Crystal  Space group  Case  Functional  γ_surf [J/m^2]
(10-10)-oriented hexagonal trifluoramine surface  P63mc  -  r2SCAN meta-GGA  0.02
ScGeO  P4/nmm  (102) surface  r2SCAN meta-GGA  0.99